At the LAK level, Pb_Si (site 2 of 2) in SiO2 (P-1) (1 in 12) (remark: doubtful: it includes the strain energy of another functional's geometry) shows a substitution energy of 8.2 eV.

At the OFR2 level, Hf substituting for Zr in ZrVB4 (P6/mmm) (1 in 4) shows a reflectance at 589 nm of 51.79 %, a refractive index at 589 nm of 2.725, an extinction coefficient at 589 nm of 2.955, a refractive index at 193 nm of 2.219 and an extinction coefficient at 193 nm of 1.696.